Simulation summary

ωB97X-D3(BJ) gives the gas-phase metathesis of Si(OCH3)4 with SiH3N(CH3)2 to form Si(N(CH3)2)(OCH3)3 and SiH3OCH3 a molar entropy of the transition structure for elementary step 2 of 2 on the singlet PES relative to the separated reactants (298 K, 1 bar) of -235.8 J/(mol K) and a zero-point energy contribution to the transition-state enthalpy relative to the separated reactants (singlet pathway, step 2 of 2) of 13.5 kJ/mol.
RPBE on r²SCAN+rVV10 geometries gives individual Ir atom on free-standing graphene with a pore-6 defect (six atoms of one ring removed) and 6 O substitutionals on the rim sites (remark: not checked against measurements; assumes that the spin changes freely; a lower state that displaces an atom of the sheet isn't counted) a permeation barrier across the sheet, referenced to the lowest-energy site of 1.46 eV.
r²SCAN predicts that an O atom (bonded to 2 In and 2 Zn at 1.92 to 2.26 Å) in amorphous indium zinc oxide with an atomic In:Zn ratio of 1:2 (defect-free, quenched sample 6) (remark: such values missed their lab check; a learned potential made the glass) has a ¹⁷O QCC (C_Q) of 2.31 MHz and an EFG tensor asymmetry of 0.69.
HSE06 on r²SCAN geometries predicts that an O atom (bonded to 3 In and 1 Ga at 1.99 to 2.20 Å) in amorphous In-Ga oxide (In:Ga = 1:2) (defect-free, quenched sample 4) (remark: such values missed their lab check; a learned potential made the glass) has a ¹⁷O QCC (C_Q) of -1.52 MHz.